Computed values

[PBE] Cu3Au-type ScIr3: formation energy from the elements = -0.6 eV per atom
[PBE] Heusler ScPd2Al: formation energy from the elements = -0.9 eV per atom